monoclinic Sc2Te3 in C2/m, gap: own, wavelength: 193, period: 100, width: 30, height: 150 by Meep, on r2SCAN+rVV10 → wire-grid extinction ratio at 193 nm 19.8 dB, wire-grid transmittance at 193 nm 27 %